* Ag2TlInS4 [I-4]: DFT (PBEsol) vt (polycrystal) 1.643 km s⁻¹, Debye temperature from elastic constants 190.5 K
* PbGeSi14C4 [P1]: PET-MAD-S 1.6 (machine-learned potential) vt (polycrystal) 4.424 km s⁻¹, Debye temperature from elastic constants 570.9 K
* FeAg₄Pd₂Cu₂ [Cm]: EAM (force field) vt (polycrystal) 1.959 km s⁻¹, Debye temperature from elastic constants 266.5 K
* HfTe3Se [Ama2]: r2SCAN meta-GGA vt (polycrystal) 1.885 km s⁻¹, Debye temperature from elastic constants 198.1 K